DFT results

Calculations on a Ge dangling bond (backed by two Ge and one Si) with added H near the interface of SiO2 on relaxed Si0.25Ge0.75(001) (0.5 Å into the Si0.25Ge0.75 from interface 2) with r²SCAN (remark: one site in one model; this method missed its lab check) yield a bond length Ge-H (q = 0) of 1.528 angstrom, a harmonic Ge-H stretch wavenumber, charge state 0 of 2117 1/cm, an anharmonic Ge–H stretching frequency, charge state 0 of 2054 1/cm, a harmonic vibrational frequency of the Ge-D stretch, charge 0 of 1508 1/cm and a Ge-D stretch frequency including anharmonicity, defect charge 0 of 1476 1/cm.

With r2SCAN on r2SCAN+rVV10 geometries, we obtain for a Hf atom (in C8H21HfN2; bonded to H and 2 N, and to 2 O of the surface) of the adsorbed product of the step O-Hf(NEt2)3* → O-HfH(NEt2)2* + EtN=CHMe (earlier: Hf(NEt2)4 binds at O-H and loses NEt2 as HNEt2) on low-cristobalite SiO₂ (101) facet terminated by single silanols at 4.9/nm² (at a coverage of 0.61/nm²) (remark: the product may have lower forms) a ground-state partial charge on Hf from Bader analysis of 2.35 e, a Bader atomic charge q(Hf) in the core-hole final state, hole charge counted of 2.34 e and a Bader electron gain ΔN of the adsorbate in response to core ionization (overestimates the transferred charge) of 0.23.

Calculations on an added F atom (bonded to 1 Si at 1.60 Å; 2.0 Å into the amorphous SiO2 from the interface) at a regular Si-Si bond with added F (charge -1; 0.4 Å into the Si from the interface) in a stack of SiO₂/Si(001) (model 3) with PBEsol ΔSCF on HSE06 geometries (remark: atoms' shifts narrowly missed their lab check; one small model of the interface; the passivant doesn't stay bonded at the defect; the named bond stays whole, and another breaks) yield a F 1s peak position in binding energy (zero at the Si VBM, one-point experimental calibration) of 685.70 eV.

Calculations on the step H₂* + F* → HF* + H* on the (110) facet of W with RPBE//rev-vdW-DF2 (remark: not checked against measurements) yield a ΔE_rxn (species adsorbed separately) of 0.43 eV.